First-principles data

* TlPt2Se3 (space group P-3m1): r2SCAN net magnetic moment μ 0.00 Bohr magnetons per atom